clean MgO(100) surface, surface Mg atom (bonded to 5 O, and to C of the adsorbate; 0.2 Å above the adsorbate-free surface's top heavy atom) beside intact adsorbed hexafluorobutadiene, areal coverage of 0.71 per square nanometer | r²SCAN ΔSCF on r²SCAN+rVV10 geometries (remark: its lab check passed, but had no case like this; its calibration, in a metal, may not carry over; at best metastable, as a reacted form is lower) | Mg 2p3/2 binding energy (referenced to the vacuum level of the adsorbate-free surface, calibrated to one measured line) 53.88 eV